{"compound": "AlSiO3", "space_group": "P-31m", "system": "at 300 K", "method": "r2SCAN meta-GGA", "lattice thermal conductivity (a) [W/(m K)]": 69, "lattice thermal conductivity (b) [W/(m K)]": 69, "lattice thermal conductivity (c) [W/(m K)]": 46}
{"compound": "germanium(IV) sulfide", "space_group": "P4₂/nmc, no. 137", "method": "r²SCAN+rVV10", "rms displacement along one axis at 0 K (Ge) [Å]": 0.043, "rms displacement along one axis at 0 K (S) [Å]": 0.054}